Simulation summary

amorphous La₂O₃/Ta₂O₅-doped HfO₂ (2.6 mol% La₂O₃ and 2.6 mol% Ta₂O₅) by r2SCAN+rVV10 (remark: a learned potential made the glass) -> density (d) 9.072 g cm⁻³, modulus of elasticity 143 GPa, ⟨CN_cation⟩ 6.37, mean bond distance 2.117 Å, ΔE_f -3.70 eV atom⁻¹
amorphous Ta₂O₅-Nb₂O₅-ZrO₂-Y₂O₃ (31.1 mol% Ta₂O₅, 24.6 mol% Nb₂O₅ and 8.2 mol% Y₂O₃, balance ZrO₂) by r2SCAN+rVV10 (remark: a learned potential made the glass) -> density (d) 5.945 g cm⁻³, modulus of elasticity 91.9 GPa, ⟨CN_cation⟩ 5.89, mean bond distance 2.044 Å, ΔE_f -3.17 eV atom⁻¹
amorphous Nb50Hf25La25 oxide by r2SCAN+rVV10 (remark: a learned potential made the glass) -> density (d) 6.098 g cm⁻³, modulus of elasticity 90.9 GPa, ⟨CN_cation⟩ 6.31, mean bond distance 2.169 Å, ΔE_f -3.31 eV atom⁻¹
amorphous Si₀.₆₃Sr₀.₃₇O₀.₉N₀.₄₉ by r2SCAN+rVV10 (remark: a learned potential made the glass) -> density (d) 3.498 g cm⁻³, modulus of elasticity 83.4 GPa, ⟨CN_cation⟩ 5.01, mean bond distance 2.154 Å, ΔE_f -2.45 eV atom⁻¹
amorphous Te₄₂Se₃₅P₁₅Ge₈ by r2SCAN+rVV10 (remark: a learned potential made the glass) -> density (d) 4.791 g cm⁻³, modulus of elasticity 18.5 GPa, average atomic coordination 2.39, mean bond distance 2.519 Å, ΔE_f 0.0325 eV atom⁻¹
Co₆₀Al₁₉B₁₄Si₇ glass by r2SCAN (remark: a learned potential made the glass) -> density (d) 6.853 g cm⁻³, average atomic coordination 12.1, mean bond distance 2.463 Å, ΔE_f -0.127 eV atom⁻¹
amorphous Zr₀.₈₆Ti₀.₁₄O₂ by r2SCAN+rVV10 (remark: a learned potential made the glass) -> density (d) 5.191 g cm⁻³, modulus of elasticity 137 GPa, ⟨CN_cation⟩ 6.36, mean bond distance 2.105 Å, ΔE_f -3.61 eV atom⁻¹
amorphous Si₀.₅₂Al₀.₂₉Y₀.₁₉O₀.₈₈N₀.₅₉ by r2SCAN+rVV10 (remark: a learned potential made the glass) -> density (d) 3.350 g cm⁻³, modulus of elasticity 134 GPa, ⟨CN_cation⟩ 4.48, mean bond distance 1.904 Å, ΔE_f -2.40 eV atom⁻¹
amorphous Te₄₅Ge₂₈As₂₂Sb₅ by r2SCAN+rVV10 (remark: a learned potential made the glass) -> density (d) 5.364 g cm⁻³, modulus of elasticity 25.9 GPa, average atomic coordination 2.88, mean bond distance 2.636 Å, ΔE_f 0.0635 eV atom⁻¹
amorphous Si68B22Mg10 oxide by r2SCAN+rVV10 (remark: a learned potential made the glass) -> density (d) 2.231 g cm⁻³, modulus of elasticity 54.7 GPa, ⟨CN_cation⟩ 3.79, mean bond distance 1.617 Å, ΔE_f -2.86 eV atom⁻¹
amorphous Ge23S50Te27 by r2SCAN+rVV10 (remark: a learned potential made the glass) -> density (d) 3.672 g cm⁻³, modulus of elasticity 15.9 GPa, average atomic coordination 2.50, mean bond distance 2.361 Å, ΔE_f -0.156 eV atom⁻¹
amorphous Co60Ti19B14Si7 by r2SCAN (remark: a learned potential made the glass) -> density (d) 7.230 g cm⁻³, average atomic coordination 12.2, mean bond distance 2.497 Å, ΔE_f -0.180 eV atom⁻¹
amorphous Ge16Te84 by a learned potential -> mass per unit volume 5.464 g cm⁻³, atomic density (N) 27.70 atoms/nm³, average coordination number Z 2.568
amorphous ZnO-WO₃-GeO₂ (16 mol% WO₃ and 10 mol% GeO₂, balance ZnO) by r2SCAN+rVV10 (remark: a learned potential made the glass) -> density (d) 5.915 g cm⁻³, modulus of elasticity 76.3 GPa, ⟨CN_cation⟩ 4.51, mean bond distance 1.946 Å, ΔE_f -1.79 eV atom⁻¹
amorphous As₄₁Te₃₀Sb₂₀Se₉ by r2SCAN+rVV10 (remark: a learned potential made the glass) -> density (d) 5.455 g cm⁻³, modulus of elasticity 23.8 GPa, average atomic coordination 2.70, mean bond distance 2.672 Å, ΔE_f 0.0531 eV atom⁻¹
amorphous Ga₂O₃-GeO₂-In₂O₃-ZnO (20.4 mol% Ga₂O₃, 20.4 mol% In₂O₃ and 18.3 mol% ZnO, balance GeO₂) by r2SCAN+rVV10 (remark: a learned potential made the glass) -> density (d) 5.457 g cm⁻³, modulus of elasticity 94.7 GPa, ⟨CN_cation⟩ 4.81, mean bond distance 1.966 Å, ΔE_f -1.81 eV atom⁻¹